| crystal | symmetry | system | functional | remark | N↑ − N↓ in the atom's Voronoi cell [electrons] |
|---|---|---|---|---|---|
| HfO2 | Pca21 | C on O's site next to Zr on Hf's site, charge -1, spin 1/2, on the O site with 4 Hf at a mean 2.18 Å, about C1 symmetry, nucleus: Hf with 6 O at 2.08 to 2.31 Å and 1 C at 2.22 Å, 2.22 Å from the atom with the most spin | DD-PBE0 on HSE06 geometries | this charge is never the stable one; the electron may be partly the host's own | 0.041 |